[DD-PBE0 on HSE06 geometries] 4H-SiC, manganese at the silicon position (MnSi), 4H polytype, charge +1, spin 1, on the hexagonal site of Si, about C3v symmetry, nucleus: C with 4 Si at 1.88 to 1.89 Å, 4.74 Å from the atom with the most spin, mean of 6 alike (remark: may be spin-contaminated): isotropic ¹³C hyperfine coupling constant = -0.05 MHz, axial component b of the carbon-13 hyperfine tensor (A∥ = a + 2b) = -0.41 MHz, spin density integrated over the atom's Voronoi cell = -0.011 electrons